Computed values

tetragonal BaTiO3 (space group P4mm), interstitial Na; r2SCAN with HSE06 band edges (remark: By its imaginary polar vibration the perfect crystal would distort at 0 K, and these numbers are for the undistorted form); donor ionization energy (1+/0): 0.00 eV
cadmium beryllium telluride (Cd3BeTe4) (space group P-43m, no. 215), (110) slab, terminated by Te over 2 Cd, from the bulk band edges; r2SCAN+rVV10; valence band maximum below the vacuum level: 5.5 eV
inverse spinel magnesium orthostannate (space group Imma, no. 74), Nd substitutional on Mg, crystallographic site 4e, x/a = 0, y/b = 0.25, z/c = 0.64; r2SCAN with HSE06 band edges (remark: 4f levels left out); charge-state transition level (1+/0) referenced to the VBM: 4.41 eV; donor ionization energy (1+/0): 0.07 eV
lanthanum tantalum nitride (La3Ta2N6) (space group I4/mmm, no. 139), (101) slab, terminated by a half layer of La over N, La and N; r²SCAN; outward displacement of the outermost La atoms relative to the slab centre: -0.16 Å
yttrium magnesium aluminum selenide (YMgAlSe4) (space group Imma, no. 74), Mg on the Al site; r2SCAN+rVV10 with HSE06 band edges; no. of unpaired electrons for defect charge +2: 1; no. of unpaired electrons for defect charge +1: 0.00; no. of unpaired electrons for defect charge -1: 0.00
Cd4Te2SeS (space group I-42m, no. 121), Cd vacancy defect; r2SCAN+rVV10 with HSE06 band edges (remark: further charges may be stable); charge-state transition level (2+/0) referenced to the VBM: 0.12 eV; charge-state transition level (2+/0) under the CBM: 1.26 eV; charge-state transition level (0/2-) referenced to the VBM: 0.69 eV; charge-state transition level (0/2-) under the CBM: 0.69 eV
potassium calcium tin sulfide (K2CaSn2S4) (space group C2/m, no. 12); r2SCAN+rVV10; E_exf per unit area: 15.5 meV/Å²; E_exf: 56 meV atom⁻¹; exfoliation energy E_exf referenced to a more stable stacking sequence: 15.8 meV/Å²
ordered MgSe0.75S0.25 (space group Pmn21, no. 31); r2SCAN+rVV10 with HSE06 band edges; p-type doping limit above the VBM: 0.39 eV; n-type doping limit (E_CBM − EF): -0.58 eV